* Mn4MoN5 (R3m): r2SCAN meta-GGA energy of formation -0.60 eV per atom
* Tl2Si2Se5 (Cmcm): r2SCAN meta-GGA volume 30.9 Å³ per atom